Calculated properties

A Te_Sb center in ordered AlSb₀.₁₂₅As₀.₈₇₅ in #216 (an ordered alloy) was studied in HSE06 + a hydrogenic model with r²SCAN's band mass (remark: this method missed its lab check), where its transition level ε(+/0) measured from the VBM equals 1.63 eV and its transition level ε(+/0) measured down from the CBM equals 0.03 eV. Within r²SCAN+rVV10, BCl₃ on AlN(101̄0) with every top Al capped by one NH₂ and every top N capped by one H (coverage 1.08 per nm², intact) (remark: not checked against measurements) is found to have a ΔE_ads (negative means binding) of -1.74 eV. Within HSE06 at r²SCAN's lattice, the Y_La-Hᵢ complex in A-lanthanum oxide (charge +1, C1 symmetry, local vibrational mode: the highest of 3, mainly a stretch of O-H) (remark: rough, as the stretch pulls hard on its neighbours) is found to have a wave number within the harmonic approximation of 3502 cm⁻¹. Within r²SCAN ΔSCF, the amorphous oxide of In and Zn in the atomic ratio 5:1 (defect-free, quenched sample 6) (remark: such values missed their lab check; a learned potential made the glass) is found to have a shift in the average binding-energy separation (O 1s minus In 3d) with respect to crystalline In₂O₃ of -0.20 eV and a shift in the average binding-energy separation (O 1s minus Zn 2p) with respect to crystalline ZnO of -0.55 eV. A Zn atom (bonded to 4 O; 2.68 Å from the defect) at interstitial H (charge -1; as a hydroxyl; nearest metals In at 2.6 Å, Zn at 2.7 Å, In at 2.7 Å, Zn at 2.9 Å and Zn at 2.9 Å) in amorphous oxide of In and Zn in the atomic ratio 1:3 was studied in DFT (r2SCAN) (remark: not checked against measurements; a learned potential made the glass; it may ionize in a larger cell; metals trap two of the electrons, and in HSE06 such forms are almost never as stable as charge +1; includes a lasting rearrangement of the glass; without the cell's charged background, about 0.2 eV higher per unit of positive charge; with the core hole its sign may differ), where its initial-state Zn 1s binding energy relative to the average for zinc in the defect-free film equals -0.23 eV and its defect-induced initial-state shift in the Zn 1s binding energy of the same atom equals -0.01 eV. the anatase polymorph of TiO₂ with 1 O-site vacancy and substitution of 2 Ti by Ga per 24 formula units (lowest arrangement found, stress-free, space group Pm) was studied in r²SCAN+rVV10 (remark: not checked against measurements), where its fraction of O character at the top of the valence band equals 0.97 and its Ti contribution to the conduction band minimum equals 0.97. Within DFT (r2SCAN), an O atom (bonded to 1 In and 2 Ga; 3.20 Å from the defect) at an O vacancy (charge 0; the missing O was bonded to 1 In and 2 Ga; nearest metals Ga at 1.4 Å, Ga at 1.5 Å, In at 3.3 Å, In at 3.4 Å and Ga at 3.5 Å) in non-crystalline In–Ga–Zn oxide with [In]:[Ga]:[Zn] = 1:2:1 (remark: not checked against measurements; a learned potential made the glass; includes a lasting rearrangement of the glass; with the core hole its sign may differ) is found to have an initial-state O 1s binding energy relative to the average for oxygen in the defect-free film of -0.44 eV and a defect-induced initial-state shift in the O 1s binding energy of the same atom of -0.14 eV. A Rh_Zn center in sphalerite zinc selenide was studied in DD-RSH-CAM, where its PL FWHM (300 K, hole capture, initial charge -1) equals 0.34 eV. P63mc GaN containing 2.7×10²¹ cm⁻³ of Bi_N substitutional defects (6.25% of N sites) (periodic array of neutral dopants, at the undoped r2SCAN lattice, no spin-orbit coupling) was studied in HSE06 on r²SCAN geometries (remark: not checked against measurements), where its calculated band centre of the second-lowest impurity band in the band gap above the VBM equals 1.49 eV, its calculated bottom of the second-lowest impurity band in the gap above the valence band edge equals 1.25 eV, its calculated upper edge of the second-lowest in-gap impurity band relative to the VBM equals 2.94 eV, its occupation fraction of the 2nd-lowest gap-state impurity band equals 100 %, its localisation on Bi of the next-to-lowest impurity band in the gap equals 37 % and its fraction on the neighbours of Bi of the second-lowest impurity band in the gap equals 22 %. Ru (hcp) sigma-7 (213̄0)[0001] symmetric tilt boundary containing Ar (one solute atom per 0.61 nm²) was studied in DFT (r2SCAN) (remark: not checked against measurements; the host has moments that may be an artifact), where its solute segregation energy at the as-cleaved fracture surface, no redistribution to more stable sites, relative to a substitutional site in bulk Ru (negative means attraction to the surface) equals -8.03 eV. Within hybrid DFT (HSE06), the Al_C-N_C complex in cubic diamond (carbon) (charge +1, spin 1/2, about Cs symmetry, nucleus: C with 4 C at 1.52 to 1.55 Å, 2.36 Å from the atom with the most spin, mean of 2 alike, the higher in isotropic coupling's size of 2 such) (remark: probably depends on the cell's size) is found to have a smallest-magnitude principal component of the carbon-13 HFC tensor of 4.25 MHz, a ¹³C hyperfine tensor eigenvalue with the second-largest absolute value of 4.49 MHz, a largest-magnitude principal component of the carbon-13 HFC tensor of 14.8 MHz and a core spin-polarisation contribution to the ¹³C Fermi contact term of -3.70 MHz. Si-C oxidation in SiF₃-CH₂SiH₃ (SiC or SiCO cluster model) by H₂O₂ with F⁻, aqueous (3 further explicit waters, etchant at 1 mol/L, its parts already together, multistep oxidation) was studied in PBE0-D3(BJ)/SMD//B3LYP-D4 (remark: this method missed its lab check), where its ΔGRC relative to isolated reactants (T = 25 °C) equals 29.7 kJ mol⁻¹, its ΔG of the first intermediate (adduct) vs. separated reactants at 25 °C equals -14.4 kJ mol⁻¹, its ΔG(separated reactants → adduct Int2) at 25 °C equals 54.9 kJ mol⁻¹, its Gibbs energy of the third transition state relative to the separated reactants (C-O forms, Si-C breaks and O-O breaks, 25 °C) equals 93.3 kJ/mol and its G(product complex) − G(separated reactants) at 25 °C equals -308.6 kJ mol⁻¹. The band of the Si-P stretch of PH2 bonded to Si (mixed with the motion of the slab's own bonds; one mode per cell) at the reacting site after the step PH3(g) → PH2* + H* (at the two atoms of one dimer (bare Si and bare Si)) on clean 2×1-reconstructed Si₀.₇₅Ge₀.₂₅(001) surface (2.4 nm² cell) was studied in DFT-PBEsol (remark: the product may have lower forms), where its ⟨d⟩ of the stretching bonds equals 2.272 Å. AlAs (F-43m) with Cd on 6.25% of the Al sites (1.4×10²¹ cm⁻³) (periodic array of neutral dopants, at the undoped r2SCAN lattice, no spin-orbit coupling) was studied in HSE06 on r²SCAN geometries (remark: this method missed its lab check), where its calculated bandgap shift upon doping, measured between the host-like band edges equals -0.115 eV. Within rev-vdW-DF2//r²SCAN+rVV10, the reaction Cl* → Cl(g) (desorption of a radical) at a surface Ga atom on otherwise clean GaAs(111)A with the 2×2 reconstruction (a neighbouring As bears nothing, 1.66 nm² cell) (remark: not checked against measurements) is found to have an energy change on desorption of 3.05 eV. Within TASK, V_W near the a-HfO₂/1L-WSe₂ interface (3.2 Å into the monolayer WSe2 from interface 1, at a site bonded to 6 Se) (remark: one site in one model; a metastable level in HSE06; the carrier is trapped on other atoms nearby; not converged with the cell's size; a broken-symmetry spin state; the same calculation in HSE06 missed its lab check) is found to have an ε(-3/-4) − E_VBM (monolayer WSe₂) of 0.90 eV. Within r²SCAN+rVV10, a Si atom (in C6H16NSi; bonded to 2 H and N, and to 2 O of the surface) of reacted SiH3(NiPr2) (split into C6H16NSi (on Ga and O) and H (on Ga)) on bare β-Ga2O3(010) (coverage 0.73 per nm²) (remark: the surface is metastable, as it has a lower form; other products may be lower) is found to have a minimum bond distance r_min(Si–H) of 1.47 Å, a max. Si-H bond distance of 1.54 Å, a silicon–nitrogen bond length of 2.07 Å, a d_min(Si_ads–O_surf) of 1.67 Å, a max. Si-O bond length (adsorbate-substrate) of 1.83 Å and a vertical distance above the highest heavy atom of the adsorbate-free surface of 1.1 Å. Ca in bcc Mo at the Σ = 3 symmetric tilt boundary, GB plane (111), rotation axis [11̄0] (one solute atom per 0.69 nm²) was studied in DFT-PBEsol (remark: the same calculation in r2SCAN missed its lab check), where its E_seg,min (from a bulk Mo substitutional site, negative if bound) equals -1.04 eV. gaseous Y(NHMe)3⁻ (doublet, anion of: tris(methylamido)yttrium) was studied in ωB97X-D3(BJ), where its stockholder (Hirshfeld) charge on Y equals 0.17 e, its Hirshfeld charge on each methylamido ligand equals -0.39 e, its Hirshfeld spin on Y equals 0.90 and its Hirshfeld spin population on each methylamido ligand equals 0.04. Within ωB97M-V/SMD//B3LYP-D4 with 12 explicit outer waters and a learned potential's vibrations, the aqueous conversion of [Sn(NH2OH)2(H2O)2]²⁺ (seesaw, singlet, ligand bound by 2 O on N, protonated at amine N ×2) to [Sn(NH2OH)2(H2O)3]²⁺ (square pyramidal, singlet, ligand bound by 2 O on N, protonated at amine N ×2) (balanced by liquid water; ligand, in any protonation state: hydroxylamine) (remark: not checked against measurements; unsure by about 10 kJ/mol) is found to have a standard Gibbs energy change at 25 °C of 0.0 kJ mol⁻¹. An unsupported Ø 1.17 nm nanowire with [21̄1̄0] axial orientation, made of vanadium disilicide in #180 (39 atoms per repeat, as V13Si26) was studied in DFT (r2SCAN) (remark: partly reconstructed from the ideal cut; magnetic here, unlike the bulk, perhaps spuriously), where its highest atom-resolved magnetic moment equals 1.87 Bohr magnetons, its minimum local magnetic moment (negative if antiparallel to the largest) equals -0.62 Bohr magnetons and its summed site magnetic moments Σm_i per 39-atom cell equals 1.52 Bohr magnetons. Within LAK on r²SCAN geometries, a Ga atom (bonded to 5 O; 3.70 Å from the defect) at an O vacancy holding one H (charge -1; as H on metal; the missing O was bonded to 3 Ga; nearest metals Ga at 1.7 Å, Ga at 1.7 Å, Ga at 1.7 Å, Ga at 3.5 Å and Ga at 3.7 Å) in non-crystalline In–Ga–Zn oxide with [In]:[Ga]:[Zn] = 1:4:1 (remark: such values missed their lab check; a learned potential made the glass; metals trap two of the electrons, and in HSE06 such forms are almost never as stable as charge +1) is found to have a gallium-71 quadrupolar coupling C_Q of -16.5 MHz. The Al_Zr-F_O complex in ordered Hf₀.₅Zr₀.₅O₂ in #7 (polar orthorhombic phase, Hf and Zr in alternate (001) planes, charge -1, spin 1/2, on the O site with 1 Hf and 2 Zr at a mean 2.11 Å, about C1 symmetry, nucleus: Zr with 6 O at 2.08 to 2.44 Å and 1 F at 2.47 Å, with the most spin) was studied in PBEsol on HSE06 geometries (remark: hardly checked against measurements for such a metal; much of the isotropic part may be the PAW potential's error; the isotropic part is numerically unsure by about 3 MHz; the orbital term is left out, and may be large; the isotropic part lacks core polarization), where its ⁹¹Zr isotropic hyperfine coupling constant equals 33.3 MHz. CH₃OH(ads) → CH₂OH(ads) + H(ads) on Rh(211) at a Cl precoverage of 5.6 nm⁻² (1.07 nm² cell) was studied in harmonic transition-state theory on optB88-vdW//rev-vdW-DF2 (remark: the same calculation in rev-vdW-DF2 missed its lab check on clean surfaces' barriers; the barrier may be too high, as the path starts above the reactants' lowest state), where its log10(k1/s⁻¹), forward step, T = 200 °C equals 4.6, its log10(k1/s⁻¹), forward step, T = 300 °C equals 6.0, its log10(k1/s⁻¹), forward step, T = 400 °C equals 7.0 and its log10 of the backward rate constant in site⁻¹ s⁻¹ at 300 °C and unit coverages equals 8.6.